First-principles data

Within r²SCAN, Ba3B6O11(OH)2 [Pc] is found to have a √⟨u_a²⟩ of B at 298 K of 0.080 Å, a square root of the b-axis mean-square displacement of B at 298 K of 0.081 Å, a B c-axis RMS displacement at 298 K of 0.085 Å, a √⟨u_a²⟩ of O at 298 K of 0.103 Å, a square root of the b-axis mean-square displacement of O at 298 K of 0.093 Å and an O c-axis RMS displacement at 298 K of 0.100 Å. C12H4F6 [No. 15] was studied in r²SCAN+rVV10, where its √⟨u_a²⟩ of C at 298 K equals 0.137 Å, its square root of the b-axis mean-square displacement of C at 298 K equals 0.158 Å, its C c-axis RMS displacement at 298 K equals 0.136 Å, its √⟨u_a²⟩ of H at 298 K equals 0.209 Å, its square root of the b-axis mean-square displacement of H at 298 K equals 0.211 Å and its H c-axis RMS displacement at 298 K equals 0.204 Å. In2CaF8 [No. 12] was studied in r²SCAN, where its √⟨u_a²⟩ of Ca at 298 K equals 0.092 Å, its square root of the b-axis mean-square displacement of Ca at 298 K equals 0.115 Å, its Ca c-axis RMS displacement at 298 K equals 0.091 Å, its √⟨u_a²⟩ of In at 298 K equals 0.080 Å, its square root of the b-axis mean-square displacement of In at 298 K equals 0.079 Å and its In c-axis RMS displacement at 298 K equals 0.104 Å. orthorhombic NiTiSi was studied in r²SCAN, where its √⟨u_a²⟩ of Ti at 298 K equals 0.060 Å, its square root of the b-axis mean-square displacement of Ti at 298 K equals 0.065 Å, its Ti c-axis RMS displacement at 298 K equals 0.061 Å, its √⟨u_a²⟩ of Ni at 298 K equals 0.063 Å, its square root of the b-axis mean-square displacement of Ni at 298 K equals 0.063 Å and its Ni c-axis RMS displacement at 298 K equals 0.061 Å. Ac4O2S3F2 [No. 164] was studied in r²SCAN, where its Ac c-axis RMS displacement at 298 K equals 0.079 Å, its root-mean-square displacement of actinium perpendicular to the c axis at 298 K equals 0.069 Å, its O c-axis RMS displacement at 298 K equals 0.086 Å, its root-mean-square displacement of oxygen perpendicular to the c axis at 298 K equals 0.089 Å, its S c-axis RMS displacement at 298 K equals 0.084 Å and its root-mean-square displacement of sulfur perpendicular to the c axis at 298 K equals 0.091 Å. Within r²SCAN+U, V3CrMg2O8 [No. 148] is found to have an O c-axis RMS displacement at 298 K of 0.069 Å and a root-mean-square displacement of oxygen perpendicular to the c axis at 298 K of 0.070 Å. Within r²SCAN, Ba2ZnSi2O7 [C2/c] is found to have a √⟨u_a²⟩ of Ba at 298 K of 0.089 Å, a square root of the b-axis mean-square displacement of Ba at 298 K of 0.085 Å, a Ba c-axis RMS displacement at 298 K of 0.087 Å, a √⟨u_a²⟩ of Zn at 298 K of 0.082 Å, a square root of the b-axis mean-square displacement of Zn at 298 K of 0.093 Å and a Zn c-axis RMS displacement at 298 K of 0.077 Å. SrLa2SnO6 [R-3] was studied in r²SCAN, where its O c-axis RMS displacement at 298 K equals 0.112 Å and its root-mean-square displacement of oxygen perpendicular to the c axis at 298 K equals 0.095 Å. Within r²SCAN+U, Co2LiO4 [No. 10] is found to have a √⟨u_a²⟩ of O at 298 K of 0.066 Å, a square root of the b-axis mean-square displacement of O at 298 K of 0.065 Å and an O c-axis RMS displacement at 298 K of 0.081 Å. Al2CuSi2O7F2 [No. 62] was studied in r²SCAN, where its √⟨u_a²⟩ of Cu at 298 K equals 0.075 Å, its square root of the b-axis mean-square displacement of Cu at 298 K equals 0.055 Å, its Cu c-axis RMS displacement at 298 K equals 0.082 Å, its √⟨u_a²⟩ of Al at 298 K equals 0.058 Å, its square root of the b-axis mean-square displacement of Al at 298 K equals 0.058 Å and its Al c-axis RMS displacement at 298 K equals 0.061 Å. Within r²SCAN, MgZnS2 [I-42d] is found to have a Mg c-axis RMS displacement at 298 K of 0.108 Å, a root-mean-square displacement of magnesium perpendicular to the c axis at 298 K of 0.106 Å, a Zn c-axis RMS displacement at 298 K of 0.105 Å, a root-mean-square displacement of zinc perpendicular to the c axis at 298 K of 0.108 Å, a S c-axis RMS displacement at 298 K of 0.097 Å and a root-mean-square displacement of sulfur perpendicular to the c axis at 298 K of 0.097 Å. Within r²SCAN, TiAl3Mg2S8 [No. 166] is found to have a Mg c-axis RMS displacement at 298 K of 0.097 Å, a root-mean-square displacement of magnesium perpendicular to the c axis at 298 K of 0.096 Å, an Al c-axis RMS displacement at 298 K of 0.096 Å, a root-mean-square displacement of aluminum perpendicular to the c axis at 298 K of 0.095 Å, a Ti c-axis RMS displacement at 298 K of 0.084 Å and a root-mean-square displacement of titanium perpendicular to the c axis at 298 K of 0.095 Å. Within r²SCAN, AlRu2Y2 [No. 71] is found to have a √⟨u_a²⟩ of Al at 298 K of 0.084 Å, a square root of the b-axis mean-square displacement of Al at 298 K of 0.100 Å and an Al c-axis RMS displacement at 298 K of 0.092 Å. yttrium dioxymonocyanamide [No. 194] was studied in r²SCAN, where its N c-axis RMS displacement at 298 K equals 0.075 Å and its root-mean-square displacement of nitrogen perpendicular to the c axis at 298 K equals 0.111 Å. CaZrO3 [Cmcm] was studied in r²SCAN, where its √⟨u_a²⟩ of Ca at 298 K equals 0.072 Å, its square root of the b-axis mean-square displacement of Ca at 298 K equals 0.077 Å, its Ca c-axis RMS displacement at 298 K equals 0.112 Å, its √⟨u_a²⟩ of Zr at 298 K equals 0.061 Å, its square root of the b-axis mean-square displacement of Zr at 298 K equals 0.069 Å and its Zr c-axis RMS displacement at 298 K equals 0.062 Å. Nb2CaO4 [No. 57] was studied in r²SCAN, where its √⟨u_a²⟩ of Ca at 298 K equals 0.076 Å, its square root of the b-axis mean-square displacement of Ca at 298 K equals 0.060 Å, its Ca c-axis RMS displacement at 298 K equals 0.081 Å, its √⟨u_a²⟩ of Nb at 298 K equals 0.044 Å, its square root of the b-axis mean-square displacement of Nb at 298 K equals 0.052 Å and its Nb c-axis RMS displacement at 298 K equals 0.046 Å. Hg2SiTe4 [No. 82] was studied in r²SCAN+rVV10, where its Hg c-axis RMS displacement at 298 K equals 0.172 Å, its root-mean-square displacement of mercury perpendicular to the c axis at 298 K equals 0.154 Å, its Si c-axis RMS displacement at 298 K equals 0.114 Å, its root-mean-square displacement of silicon perpendicular to the c axis at 298 K equals 0.111 Å, its Te c-axis RMS displacement at 298 K equals 0.124 Å and its root-mean-square displacement of tellurium perpendicular to the c axis at 298 K equals 0.121 Å. Within r²SCAN+rVV10, MoTeS [No. 160] is found to have a Mo c-axis RMS displacement at 298 K of 0.080 Å, a root-mean-square displacement of molybdenum perpendicular to the c axis at 298 K of 0.067 Å, a Te c-axis RMS displacement at 298 K of 0.086 Å, a root-mean-square displacement of tellurium perpendicular to the c axis at 298 K of 0.074 Å, a S c-axis RMS displacement at 298 K of 0.083 Å and a root-mean-square displacement of sulfur perpendicular to the c axis at 298 K of 0.078 Å. Within r²SCAN, strontium nitride chloride [No. 166] is found to have a Sr c-axis RMS displacement at 298 K of 0.089 Å, a root-mean-square displacement of strontium perpendicular to the c axis at 298 K of 0.089 Å, a N c-axis RMS displacement at 298 K of 0.103 Å, a root-mean-square displacement of nitrogen perpendicular to the c axis at 298 K of 0.093 Å, a Cl c-axis RMS displacement at 298 K of 0.102 Å and a root-mean-square displacement of chlorine perpendicular to the c axis at 298 K of 0.118 Å. Within r²SCAN, Cu3BiSe4 [No. 31] is found to have a √⟨u_a²⟩ of Se at 298 K of 0.142 Å, a square root of the b-axis mean-square displacement of Se at 298 K of 0.138 Å and a Se c-axis RMS displacement at 298 K of 0.135 Å. La4Zr3O12 [P-1] was studied in r²SCAN, where its √⟨u_a²⟩ of O at 298 K equals 0.081 Å, its square root of the b-axis mean-square displacement of O at 298 K equals 0.082 Å and its O c-axis RMS displacement at 298 K equals 0.089 Å. DyLiSe2 [No. 166] was studied in r²SCAN, where its Li c-axis RMS displacement at 298 K equals 0.187 Å, its root-mean-square displacement of lithium perpendicular to the c axis at 298 K equals 0.208 Å, its Dy c-axis RMS displacement at 298 K equals 0.109 Å, its root-mean-square displacement of dysprosium perpendicular to the c axis at 298 K equals 0.086 Å, its Se c-axis RMS displacement at 298 K equals 0.096 Å and its root-mean-square displacement of selenium perpendicular to the c axis at 298 K equals 0.093 Å. Ba5O13P3 [No. 176] was studied in r²SCAN, where its Ba c-axis RMS displacement at 298 K equals 0.093 Å, its root-mean-square displacement of barium perpendicular to the c axis at 298 K equals 0.101 Å, its P c-axis RMS displacement at 298 K equals 0.081 Å, its root-mean-square displacement of phosphorus perpendicular to the c axis at 298 K equals 0.084 Å, its O c-axis RMS displacement at 298 K equals 0.165 Å and its root-mean-square displacement of oxygen perpendicular to the c axis at 298 K equals 0.125 Å. Within r²SCAN, Ru2GdB2 [No. 70] is found to have a √⟨u_a²⟩ of Gd at 298 K of 0.096 Å, a square root of the b-axis mean-square displacement of Gd at 298 K of 0.072 Å, a Gd c-axis RMS displacement at 298 K of 0.094 Å, a √⟨u_a²⟩ of Ru at 298 K of 0.071 Å, a square root of the b-axis mean-square displacement of Ru at 298 K of 0.074 Å and a Ru c-axis RMS displacement at 298 K of 0.067 Å. A-type dysprosia was studied in r²SCAN, where its Dy c-axis RMS displacement at 298 K equals 0.067 Å, its root-mean-square displacement of dysprosium perpendicular to the c axis at 298 K equals 0.070 Å, its O c-axis RMS displacement at 298 K equals 0.084 Å and its root-mean-square displacement of oxygen perpendicular to the c axis at 298 K equals 0.085 Å. Within r²SCAN+rVV10, TaSbF10 [No. 2] is found to have a √⟨u_a²⟩ of F at 298 K of 0.157 Å, a square root of the b-axis mean-square displacement of F at 298 K of 0.155 Å and a F c-axis RMS displacement at 298 K of 0.160 Å. sodium metastannate [No. 15] was studied in r²SCAN, where its √⟨u_a²⟩ of Na at 298 K equals 0.101 Å, its square root of the b-axis mean-square displacement of Na at 298 K equals 0.104 Å, its Na c-axis RMS displacement at 298 K equals 0.099 Å, its √⟨u_a²⟩ of Sn at 298 K equals 0.057 Å, its square root of the b-axis mean-square displacement of Sn at 298 K equals 0.057 Å and its Sn c-axis RMS displacement at 298 K equals 0.067 Å. ZnC4O4·2H2O [No. 15] was studied in r²SCAN, where its √⟨u_a²⟩ of C at 298 K equals 0.141 Å, its square root of the b-axis mean-square displacement of C at 298 K equals 0.148 Å, its C c-axis RMS displacement at 298 K equals 0.118 Å, its √⟨u_a²⟩ of O at 298 K equals 0.150 Å, its square root of the b-axis mean-square displacement of O at 298 K equals 0.170 Å and its O c-axis RMS displacement at 298 K equals 0.142 Å. Within r²SCAN, CaGaB3O7 [Cmme] is found to have a √⟨u_a²⟩ of B at 298 K of 0.064 Å, a square root of the b-axis mean-square displacement of B at 298 K of 0.058 Å, a B c-axis RMS displacement at 298 K of 0.057 Å, a √⟨u_a²⟩ of O at 298 K of 0.072 Å, a square root of the b-axis mean-square displacement of O at 298 K of 0.061 Å and an O c-axis RMS displacement at 298 K of 0.059 Å. W2SnO8 [No. 13] was studied in r²SCAN, where its √⟨u_a²⟩ of O at 298 K equals 0.084 Å, its square root of the b-axis mean-square displacement of O at 298 K equals 0.082 Å and its O c-axis RMS displacement at 298 K equals 0.085 Å. BaSiB2O6 [No. 148] was studied in r²SCAN, where its O c-axis RMS displacement at 298 K equals 0.100 Å and its root-mean-square displacement of oxygen perpendicular to the c axis at 298 K equals 0.073 Å. Within r²SCAN+rVV10, ZnCd2MgTe4 [No. 82] is found to have a Te c-axis RMS displacement at 298 K of 0.123 Å and a root-mean-square displacement of tellurium perpendicular to the c axis at 298 K of 0.124 Å.